First-principles data

Compound; System; Functional; Remark; Lowest segregation energy, referenced to a substitutional site in bulk HfO2 (negative values favour segregation) [eV]
Ti_Hf at the (110) twin boundary in monoclinic HfO2; q = 0, areal solute density of 1 per 1.15 nm²; DFT (PBEsol); not checked against measurements; -0.36